First-principles data

crystal	space group	functional	remark	offset of the lowest direct gap above the band gap computed with DD-r²SCANH [eV]
double perovskite LiSr2ReO6	I4/m, no. 87	DD-r²SCANH with spin-orbit coupling	-	0.02
Ca4GeN4	C2/c	DD-r²SCANH with spin-orbit coupling	-	0.01
schiavinatoite (NbBO4)	-	DD-r²SCANH with spin-orbit coupling	-	0.02
Al2CTe	I-42d	DD-r²SCANH with spin-orbit coupling	-	0.00
CdGaON	Pca21, no. 29	DD-r²SCANH with spin-orbit coupling	-	0.00
TlLuS2	R-3m, no. 166	DD-r²SCANH with spin-orbit coupling	-	1.56
Y4Al4O11	P1	DD-r²SCANH with spin-orbit coupling	-	0.23
CdInAsS	R3m, no. 160	DD-r²SCANH with spin-orbit coupling	-	0.00
Zn3Ta2O8	C2/c, no. 15	DD-r²SCANH with spin-orbit coupling	-	0.00
Na6ScTa3Si6O24	P1	DD-r²SCANH with spin-orbit coupling	-	0.00
Cd4O3(OH)2	P-3m1	DD-r²SCANH with spin-orbit coupling	-	0.00
Mg2CdZn2Te5	C2, no. 5	DD-r²SCANH with spin-orbit coupling	-	0.00
La3AlO6	Cmc21	DD-r²SCANH with spin-orbit coupling	-	0.06
BaO2	Pa-3	DD-r²SCANH with spin-orbit coupling	-	0.00
Tl3ScSe3	P21/m, no. 11	DD-r²SCANH with spin-orbit coupling	-	0.75
CaLaGa3OS6	P21, no. 4	DD-r²SCANH with spin-orbit coupling	-	0.00
Bi2GeO5	Cmc21	DD-r²SCANH with spin-orbit coupling	-	0.24
Ba3Lu2In2O9	R32, no. 155	DD-r²SCANH with spin-orbit coupling	-	0.04
Cs2CeO3	Cmc21	DD-r²SCANH with spin-orbit coupling	-	0.06
Li2Ga2SiS6	Fdd2, no. 43	DD-r²SCANH with spin-orbit coupling	-	0.10
ZnIn2Se2S2	P-42m, no. 111	DD-r²SCANH with spin-orbit coupling	-	0.00
CuHg2AlS4	I-42m, no. 121	DD-r²SCANH with spin-orbit coupling	-	0.00
orthorhombic InS	Pnnm	DD-r²SCANH with spin-orbit coupling	-	0.60
Mg3Hg2Se5	I-4m2, no. 119	DD-r²SCANH with spin-orbit coupling	-	0.00
CuScS2	P3m1, no. 156	DD-r²SCANH with spin-orbit coupling	-	0.71
Mg4Te3S	R3m	DD-r²SCANH with spin-orbit coupling	-	0.00
defect chalcopyrite HgGa2Te4	I-4	DD-r²SCANH with spin-orbit coupling	-	0.00
CsCuAu2S2	C2/m, no. 12	DD-r²SCANH with spin-orbit coupling	-	0.38
Cu3SbS3	P212121	DD-r²SCANH with spin-orbit coupling	-	0.17
In5As3S3	Pmm2, no. 25	DD-r²SCANH with spin-orbit coupling	-	0.00
Nd2Be2SiO7	P-421m	DD-r²SCANH	4f levels left out	0.00
strontium zirconium trioxide	Cmcm, no. 63	DD-r²SCANH with spin-orbit coupling	-	0.01